wurtzite-derived CdGeN2, T = 300 K / r²SCAN / cubic anharmonic force as a percentage of the harmonic force at classical thermal displacements: 15 / percent of heat-carrying phonon scattering due to four-phonon processes: 4 / percentage contribution of tunneling to thermal conductivity: 1
YBi2O4Cl (P4/mmm) / r²SCAN / ⟨ħω_LO⟩: 48 meV
SrGa4O7 (C2/c, no. 15), electron carriers / r2SCAN+SOC / 300 K Seebeck coefficient when doped to 1e+18 carriers per cubic centimeter: -366 μV/K / 300 K Seebeck coefficient when doped to 1e+19 carriers per cubic centimeter: -179 μV/K / 300 K Seebeck coefficient when doped to 1e+20 carriers per cubic centimeter: -52 μV/K
AlN (R3m, no. 160) / r²SCAN / n_o: 2.055 / refractive index for light polarized along the c axis: 2.073 [observed: AlN (hexagonal, P63mc): refractive index 2.13 (single crystal, at 589 nm, in the basal plane), refractive index 2.2 (single crystal, at 589 nm, along c)]
GeB3 (Imma, no. 74) / r²SCAN / lattice vibrational free energy at 50 K: 107 meV atom⁻¹ / lattice vibrational free energy at 100 K: 106 meV atom⁻¹ / lattice vibrational free energy at 200 K: 102 meV atom⁻¹ / lattice vibrational free energy at 298 K: 92 meV atom⁻¹ / lattice vibrational free energy at 600 K: 36 meV atom⁻¹ / lattice vibrational free energy at 1000 K: -87 meV atom⁻¹
C15b MgCu4Sn, electron carriers / HSE06+SOC / 600 K Seebeck coefficient when doped to 1e+18 carriers per cubic centimeter: 11 μV/K / 600 K Seebeck coefficient when doped to 1e+19 carriers per cubic centimeter: 11 μV/K / 600 K Seebeck coefficient when doped to 1e+20 carriers per cubic centimeter: 11 μV/K / 600 K Seebeck coefficient when doped to 1e+21 carriers per cubic centimeter: 6 μV/K
Pb2Ti4O9F2 (C2/m) / r²SCAN / energy above the ground-state hull: 0.0 meV atom⁻¹ / energy of cohesion: 6.01 eV/atom / density: 6.18 g/cm³ / formation energy E_f calculated with spin–orbit coupling (SOC): -2.927 eV/atom
DyAsO4 (I41/amd, no. 141), electron carriers / HSE06 / 600 K Seebeck coefficient when doped to 1e+18 carriers per cubic centimeter: -480 μV/K / 600 K Seebeck coefficient when doped to 1e+19 carriers per cubic centimeter: -285 μV/K / 600 K Seebeck coefficient when doped to 1e+20 carriers per cubic centimeter: -115 μV/K